Compound; Space group; Case; Theory; Remark; Result
rhombohedral Ga3In5N4As4; R3m; -; DFT (PBEsol); -; mean density of states in a window of roughly ±0.4 eV centred on EF 0.111 states/eV per atom
monoclinic Ni2MgCl6; C2/m; -; r2SCAN meta-GGA; -; max. atomic spin moment ms 1.605 μ_B
Y2BiO2; I4/mmm; at 7.5 GPa; r2SCAN meta-GGA; -; mean density of states in a window of roughly ±0.2 eV centred on EF 0.112 states/eV per atom
triclinic ScSeTe; P-1; -; DFT (PBEsol); doubtful: the gap is so narrow that the bands may be crossed or inverted; theoretical band gap 0.03 eV
orthorhombic FeCo7; Imm2; -; PBEsol+DMFT; -; "max. long-lived d moment (PM state) 1.440 μ_B; highest instantaneous on-site magnetic moment of the d electrons 2.240 μ_B; quasiparticle mass enhancement factor m*/mb 2.078"
orthorhombic Al5Sb3Se3; Pmm2; uniaxially strained by +2.4% along [010]; HSE06 hybrid DFT; -; electron effective mass m* 0.22 m_0
tetragonal NiW4; I4/m; biaxially strained by -3% in the (001) plane; r2SCAN meta-GGA; -; "mean density of states in a window of roughly ±0.2 eV centred on EF 0.722 states/eV per atom; strain energy per atom 27.41 meV per atom; half-trace of the in-plane stress tensor (compression negative) -9.044 GPa"
tetragonal In5RuU; P4/mmm; -; LDA (VWN); not the ground state; net magnetization 0.31 μB/atom
tetragonal SnPt6Co; P4/mmm; biaxially strained by +1% in the (001) plane; DFT (PBEsol); -; net magnetization 0.44 μB/atom
CdCr2VO6; R3; R3 order with 38% unlike pairs; r2SCAN meta-GGA; doubtful: the run may have ended in a false, metastable or unconverged electronic or spin state; total energy minus that of the R3 configuration in which 100% of pairs are unlike -4.275 meV per atom
orthorhombic Hg6Mg2Sr; Immm; biaxially strained by +3.6% in the (001) plane; r2SCAN meta-GGA; -; "mean density of states in a window of roughly ±0.2 eV centred on EF 0.336 states/eV per atom; half-trace of the in-plane stress tensor (compression negative) 1.511 GPa"
trigonal Pb3SSe2; P-3m1; biaxially strained by +0.75% in the (0001) plane; DFT-LDA; -; volume 26.4 A^3/atom
Mg4Ni3In; P4/mmm; -; r2SCAN meta-GGA; -; formation energy -0.09 eV atom⁻¹
HgIn4P4Te; R3m; -; r2SCAN meta-GGA; -; formation energy -0.30 eV atom⁻¹
tetragonal Cd3NiTi8; P4/mmm; -; DFT (PBEsol); -; formation energy -0.15 eV atom⁻¹
Hg6TeS3Se2; -; 2D slab; r2SCAN meta-GGA; doubtful; IP 5.41 eV